Computed values

Ga4InNP3Sb (space group Cm) / optPBE-vdW (remark: doubtful: it includes the strain energy of another functional's geometry) / ΔH_mix relative to InGa4P4Sb (Cm) and InGa4N4Sb (Cm) 23.88 meV per atom